Computed values

r2SCAN run on FeIr₄Cd₃ intermetallic (space group P4/mmm) finished: bulk modulus = 195 GPa
MACE-MPA-0 (machine-learned potential) run on InPd₂SnBi intermetallic (space group C2/m) finished: bulk modulus = 64 GPa
MACE-MPA-0 (machine-learned potential) run on Nb4GaC2P (space group P-6m2) finished: bulk modulus = 195 GPa
MACE-MPA-0 (machine-learned potential) run on Al1 As5 B2 Ga2 (space group Imm2) finished: bulk modulus = 71 GPa
MACE-MPA-0 (machine-learned potential) run on Mo₃Ru₂Cu₃ intermetallic (space group R32) finished: bulk modulus = 240 GPa
MACE-MPA-0 (machine-learned potential) run on Mg₃Pt₂In₂ intermetallic (space group R-3m), on the lattice of Mg3Ni2In2 finished: bulk modulus = 107 GPa
PET-OMat-S (machine-learned potential) run on BaRhIrSi₂ (barium rhodium iridium silicide) (space group I-4m2) finished: bulk modulus = 68 GPa
MACE-MPA-0 (machine-learned potential) run on IrSbTe (space group Pmn21) finished: bulk modulus = 123 GPa
EAM (force field) run on TaTiPt₁₀ intermetallic (space group C2/m) finished: bulk modulus = 233 GPa
r2SCAN run on Cu3GaTe4 (space group I-42m) finished: bulk modulus = 58 GPa
SevenNet-l3i5 (machine-learned potential) run on RuCoNiAl₃ intermetallic (space group P-3m1), P-3m1 order with 100% unlike pairs finished: bulk modulus = 181 GPa
MACE-MPA-0 (machine-learned potential) run on Mo₂TiZr₂N₅ (molybdenum titanium zirconium nitride) (space group R3m) finished: bulk modulus = 226 GPa
PET-OMat-S (machine-learned potential) run on Mn₅CoNi intermetallic (space group R3m) finished: bulk modulus = 104 GPa
PBEsol run on Cd₅MnPt₆ intermetallic (space group Immm) finished: bulk modulus = 172 GPa
PBEsol run on PdS5 (space group C2/m) finished: bulk modulus = 34 GPa
PBEsol run on NaIn2Br3 (space group C2/c), C2 order with 56% unlike pairs (remark: doubtful: it relaxed to a cell whose proportions differ from the given one's by over 8%) finished: bulk modulus = 17 GPa
PET-MAD-S 1.6 (machine-learned potential) run on Be1 S3 Te1 Zn3 (space group Imm2), Cm order with 42% unlike pairs finished: bulk modulus = 69 GPa
PET-OMat-S (machine-learned potential) run on NbPt intermetallic (space group Pnma), on the lattice of NbCo finished: bulk modulus = 463 GPa
PET-OMat-S (machine-learned potential) run on B1 Mo1 O4 (space group I-4) (remark: doubtful: it relaxed to a cell whose proportions differ from the given one's by over 8%) finished: bulk modulus = 18 GPa
SevenNet-0 (machine-learned potential) run on Hf2Co3Ge (space group P63/mmc) finished: bulk modulus = 189 GPa
PET-MAD-S 1.6 (machine-learned potential) run on ScSiGe (space group Cmcm) finished: bulk modulus = 85 GPa
PBEsol run on TiPdGe (titanium palladium germanide) (space group P-6m2) finished: bulk modulus = 164 GPa
MACE-MPA-0 (machine-learned potential) run on Fe₆ZnGe (iron zinc germanide) (space group P4/mmm) finished: bulk modulus = 164 GPa
PET-OMAD-S (machine-learned potential) run on Cd1 Cu2 Se2 Si1 Te2 (space group Fmm2) finished: bulk modulus = 59 GPa
r2SCAN run on Ta5VPtSb (space group Pmm2) finished: bulk modulus = 208 GPa
PBEsol+D3(BJ) run on Cd1 Cl1 I1 (space group C2/m) finished: bulk modulus = 28 GPa
SevenNet-0 (machine-learned potential) run on MgV₄Co₅ intermetallic (space group P4/mmm) finished: bulk modulus = 168 GPa
PET-OMAD-S (machine-learned potential) run on SbBPAs (space group R3m) finished: bulk modulus = 66 GPa
PBEsol run on MnRu4Si3 (space group I4/mmm) finished: bulk modulus = 271 GPa
PET-OMat-S (machine-learned potential) run on MoFe₈ intermetallic (space group I4/mmm) finished: bulk modulus = 71 GPa
GFN1-xTB (tight binding) run on ScBi4Se7 (space group P-3m1) finished: bulk modulus = 20 GPa
EAM (force field) run on TaMoCo₆ intermetallic (space group I4mm) finished: bulk modulus = 186 GPa